HISS run on Mg2STe in I-42d finished: computed direct band gap = 3.770 eV
HSE run on Cd4HgSeTe4(010) slab in Cm, 6.8 Å film finished: computed direct band gap = 2.062 eV
r²SCAN run on BiInO3(010) slab in Pna2_1, 11.3 Å film finished: computed direct band gap = 3.052 eV
HSE run on Mg3S2Se(010) slab in Immm, 13.2 Å film finished: computed direct band gap = 3.396 eV
r2SCAN+D3(BJ)-ATM run on YScO3 in R-3, (10-11) surface, 4.5 Å film finished: computed direct band gap = 3.398 eV
HSE run on CaCdPH in P6_3mc finished: computed direct band gap = 2.307 eV, mh* (harmonic average over directions) = 0.658 m_0
r²SCAN run on TiP2O6F2 in P-3, 2D sheet, 2 layers finished: computed direct band gap = 3.580 eV
LDA run on Pb3Sn2S2Se3 in R3m, (11-20) surface, 6.3 Å film (remark: doubtful: the cells may differ in a second way, such as a distortion that only some of them made, so their differences needn't come from the stated change) finished: computed direct band gap = 0.722 eV
HSE06+D3 run on Sn5S2Se8 in C2/m, 2D sheet, 2 layers finished: computed direct band gap = 1.602 eV
HSE06+D3 run on In3GaSe3S in Pmc2_1 finished: computed direct band gap = 1.465 eV
TASK run on CaInBr3, thin film exposing the (010) face, about 14 Å thick finished: computed direct band gap = 4.536 eV
HISS+SOC run on Ga4Se3S in Pmc2_1 finished: computed direct band gap = 2.347 eV
HSE run on Cs2PoI6(111) slab in Fm-3m, 20.3 Å film finished: computed direct band gap = 2.555 eV
EV93 run on HfSn4SSe9 in Cm, sheet, 1 layer finished: computed direct band gap = 1.056 eV
HSE12 run on CaZnPH in R-3m finished: computed direct band gap = 3.334 eV
r2SCAN+rVV10 run on W2SeTe3 in P21/m, sheet, 1 layer finished: computed direct band gap = 1.262 eV
HISS run on ScSbO4(001) slab in P2_1/c, 10.5 Å film finished: computed direct band gap = 4.782 eV
SOGGA run on YGe2NbO6(010) slab in Amm2, 12.4 Å film finished: computed direct band gap = 2.791 eV
LDA run on SnPt3S2Se6 in Pm, 2D sheet, 2 layers finished: computed direct band gap = 0.882 eV
HSE run on MgCd2Hg2Te5 in R3m, (11-20) surface, 6.9 Å film finished: computed direct band gap = 1.951 eV
HSE run on LiRhSe2(10-10) slab in P-3m1, 16.3 Å film finished: computed direct band gap = 0.816 eV
HSE12 run on In4AlAs3Sb2(010) slab in Cm, 8.7 Å film finished: computed direct band gap = 1.742 eV
SCAN+rVV10 run on Cs5AuBr4(110) slab in I4/mmm, 14.4 Å film finished: computed direct band gap = 3.515 eV
HSE run on GaAl3BAs5(100) slab in Imm2, 7.7 Å film finished: computed direct band gap = 1.487 eV
HISS run on HfZrS2Se2 in P2_1/m, 2D sheet, 4 layers finished: computed direct band gap = 1.788 eV
BEEF-vdW run on InGa4Sb5(010) slab in Imm2, 10.9 Å film finished: computed direct band gap = 0.555 eV
HSE run on Ga3Al2NP4 in Cm, (010) surface, 7.5 Å film finished: computed direct band gap = 2.377 eV
SCAN+rVV10 run on Cs2PoCl2Br4(101) slab in I4/mmm, 12.5 Å film finished: computed direct band gap = 3.152 eV
HSE run on Cs2BaI4(010) slab in C2/m, 10.1 Å film finished: computed direct band gap = 4.511 eV
HISS run on H4NI in P4/nmm, 2D sheet, 1 layer finished: computed direct band gap = 5.925 eV, mh* (harmonic average over directions) = 5.698 m_0
HSE run on LaCoC in P2_1/c (remark: doubtful) finished: computed direct band gap = 0.505 eV
GGA-PBEsol run on NaAgIn2Te4 in I-42m finished: computed direct band gap = 0.237 eV